DFT results

| compound | symmetry | theory | reflectivity (450 nm) [%] | reflectivity (550 nm) [%] | reflectivity (633 nm) [%] | reflectivity (650 nm) [%] |
|---|---|---|---|---|---|---|
| BaSrMg₂Bi₄ | I4mm | r²SCAN+rVV10 | 42 | 31 | 23 | 22 |
| RhGe₄P₄ | P1 | r2SCAN | 45 | 43 | 36 | 34 |
| La6AlSi2 | Immm | r2SCAN | 55 | 57 | 57 | 57 |
| anti-Th3P4-type Pr₄As₃ | - | r²SCAN+rVV10 | 34 | 37 | 37 | 37 |
| Ca3NiAu | C2/m | r2SCAN | 52 | 56 | 62 | 63 |
| HfAuGa | P-6m2 | r2SCAN | 54 | 53 | 52 | 52 |
| Zr6TiGa2 | P-62m | r2SCAN | 49 | 56 | 58 | 59 |
| GaNbS₂ | P-6m2 | r2SCAN | 45 | 46 | 45 | 45 |
| LaMg₂CuAu₄ | R-3m | r2SCAN | 54 | 66 | 72 | 73 |
| AgPd₂Te₂ | C2/m | r2SCAN | 32 | 46 | 58 | 61 |
| Ba₃MgZn | Cmcm | r2SCAN | 52 | 55 | 50 | 53 |
| Sc₆Rh₅Sn | Immm | r2SCAN | 32 | 33 | 49 | 52 |
| V3MnFe2 | P4/mmm | r2SCAN | 50 | 48 | 48 | 48 |
| Mg₆Ag₅ | Immm | r2SCAN | 78 | 72 | 74 | 76 |
| SrCaPtAu | Amm2 | r2SCAN | 45 | 48 | 43 | 42 |
| Y₂Ga₂Al | P4/mbm | r2SCAN | 53 | 48 | 50 | 51 |
| Ca2IrAu | P4/mmm | r2SCAN | 57 | 62 | 67 | 67 |
| Ag₆Au₂Al | C2/m | r2SCAN | 71 | 74 | 78 | 79 |
| Ti₂Ru₃Al | P4/mmm | r2SCAN | 59 | 55 | 52 | 52 |
| TaMn2FeC | P4/mmm | r2SCAN | 54 | 57 | 54 | 54 |
| LaNi₄Zn₈ | I4/mmm | r2SCAN | 55 | 56 | 56 | 56 |
| Ca₂Ir₂Sn₂B | C2/m | r2SCAN | 47 | 41 | 45 | 44 |
| HfAuSi | Pnma | r2SCAN | 47 | 50 | 51 | 51 |
| Sc3RuZn2 | Cmmm | r2SCAN | 48 | 50 | 49 | 49 |